First-principles data

Q: What does HSE06 give for Y2ZnS4 [Fd-3m]?
A: The computed smallest direct band-gap energy E_g,dir is 1.62 eV and the computed E_gap with SO coupling is 1.58 eV.

Task: estimate the r2SCAN result for a (100) slab of Co6Zr2B [Fm-3m, no. 225].
Answer: E_surf 2.54 J/m2

Task: estimate the r2SCAN+U result for a (010) slab of FeBiO3 [Cc, no. 9].
Answer: ionization potential 5.54 eV

Q: What does PBEsol give for Ni6FeMn [P4/mmm, no. 123]?
A: The mean spin polarisation of the phonon-limited current is 86 %, the largest phonon-limited transport spin polarisation along any direction is 88 %, the unsigned mean current spin polarisation with phonon scattering alone is 86 % and the phonon-limited resistivity along the most conductive direction at room temperature is 5.91 micro-ohm cm.

Q: What does r2SCAN+U give for BeNiO2 [Fdd2]?
A: The cell volume per atom is 8.7 Å3/atom.

Q: What does r2SCAN's bands fitted to HSE06's (with spin-orbit coupling) give for hexagonal antiperovskite BiBa3N?
A: The HSE06 band gap of the underlying bands, including spin–orbit coupling is 0.99 eV.

Q: What does r2SCAN give for FeInSn2O6 [R3]?
A: The average C_abs/V of a small sphere in water (λ = 700–1350 nm) is 27.7 μm² per μm³ and the average C_abs/V of a small sphere in water (λ = 400–700 nm) is 6.4 μm² per μm³.

Task: estimate the r2SCAN result for Zr4O5N [P-42m, no. 111].
Answer: charge-current spin polarization P_j (majority spin positive) 0.00 %, lowest plasma frequency ω_p along any direction 1.85 eV, highest Drude plasma frequency along any direction 3.39 eV, ρλ figure of merit 23.5 10⁻¹⁶ Ω m², resistivity × electron MFP, best axis 18.4 10⁻¹⁶ Ω m² and highest ρλ among the transport axes 52.9 10⁻¹⁶ Ω m²

Q: What does HSE06 give for Cs2Sn5Si3B16N16F24 [P1] (remark: without LO-TO splitting)?
A: The top zone-centre optical mode is 1545 cm-1.

Task: estimate the r2SCAN result for Sc3Nb7Al2 [P4/mmm].
Answer: heat of formation -0.13 eV atom⁻¹

Q: What does r2SCAN give for ZnAg4Ba [P-6m2, no. 187]?
A: The cell volume per atom is 22.2 Å3/atom.

Task: estimate the r2SCANh result for GaGeSi3As [P212121, no. 19].
Answer: static relative permittivity 11.6

Task: estimate the HSE06 result for MgCs2GeTe4 [C2/c, no. 15].
Answer: computed VBM–CBM gap 1.30 eV

Q: What does r2SCAN give for Ga3In2O6N [Pmma, no. 51]?
A: The compression modulus is 191 GPa.

Task: estimate the r2SCANh result for Hf3CN2F10 [C2/m, no. 12].
Answer: static relative permittivity 6.4

Q: What does r2SCAN give for Co6GaP2 [P-62m]?
A: The magnetization M is 0.67 Bohr magnetons per atom.

Q: What does r2SCAN give for a (001) slab of ZrHf2N4 [Cmcm, no. 63]?
A: The ionization potential is 5.45 eV.

Q: What does r2SCAN give for DyGa2 [P6/mmm]?
A: The D_calc is 8.12 g/cm3, the E_compound − E_competing phases is -76 meV/atom and the DOS at the Fermi level is 0.35 per eV per atom.

Task: estimate the r2SCAN result for VZn2Al [P4/mmm].
Answer: elastic shear modulus 87 GPa and E-modulus 203 GPa

Q: What does r2SCAN+rVV10 give for BiSbS3 [Pnma, no. 62]?
A: The computed smallest direct band-gap energy E_g,dir is 1.44 eV.

Task: estimate the r2SCAN+rVV10 result for InBeAsTe [R3m, no. 160].
Answer: D_calc 5.32 g/cm3, E_compound − E_competing phases 29 meV/atom and cohesive energy of the solid 3.41 eV atom⁻¹

Task: estimate the r2SCAN result for the (10-10) surface of DyNi4B [P6/mmm] (no spin).
Answer: E_surf 2.20 J/m2

Q: What does AMSET (on r2SCAN's bands) give for GaInMgTe2Se2 [R3m, no. 160] (wavelength: 430, thickness: 400, diameter: 20, bias: 0.8, gap: G0W0, bands: semilocal)?
A: The photodiode electron mobility μ_n is 135.9 cm² V⁻¹ s⁻¹ and the photodiode hole mobility μ_h is 70.6 cm² V⁻¹ s⁻¹.

Q: What does r2SCAN give for Ni8LaSr2CsP8 [P4mm, no. 99]?
A: The cell volume per atom is 17.7 Å3/atom.